formula; method; energy above the binaries [meV per atom]
GaInAs2 subjected to a strain of −1.5%; DFT (PBEsol); 20.0
20 µm, 2×10¹⁵ cm⁻³ doped 2H-AlN drift layer; DFT (PBEsol); 0.0
20 µm of 4H-Al3GaN4, doped to 4e15 cm⁻³; DFT (PBEsol); 12.8
SiC (wurtzite, doping 3E+16 cm⁻³, layer thickness 8 µm); DFT (PBEsol); 0.6
1.15 µm, 1×10¹⁵ cm⁻³ doped AlIn3P4 layer; DFT (PBEsol); 7.5
0.8 µm, 1×10¹⁵ cm⁻³ doped In4AsP3 layer; DFT (PBEsol); 4.5
AlIn3AsSb3 system; DFT (PBEsol); 60.1
10-µm-thick layer of hexagonal (2H) carbon with a dopant density of 1 × 10^16 cm^-3; DFT (PBEsol); 22.8
20 µm, 2×10¹⁵ cm⁻³ doped 2H-GaN drift layer; DFT (PBEsol); 0.0
1.22 µm of AlGaAs2, doped to 1e15 cm⁻³; DFT (PBEsol); 4.4
10 um, 1E16/cm3 doped 3C-BN drift region; DFT (PBEsol); 0.0
Ga3InAs3P subjected to a strain of +2%; DFT (PBEsol); 28.9